{"compound": "a single Co adatom on Cu(111) with a quarter monolayer of I", "method": "r2SCAN+rVV10", "remark": "not checked against measurements; the added element's arrangement is assumed", "hopping diffusion barrier E_hop along the lowest-barrier direction [eV]": 0.178}